| Formula | Case | Theory | Remark | low-temperature edge of the ALD window for temperatures scanned from 50 to 400 °C [°C] |
|---|---|---|---|---|
| thermal ALD of Ru on Ru(0001) from Ru(dmbd)(CO)3, then N2H4 | doses: 10 Pa for 2 s then 100 Pa for 10 s, with 5 s purges, dmbd: 2,3-dimethylbutadiene | a mean-field microkinetic model on optB88-vdW//rev-vdW-DF2 (worse than guessing on published processes) | this model missed its lab check; the model has no sink for the precursor's carbon, so any that stays limits growth | 300 |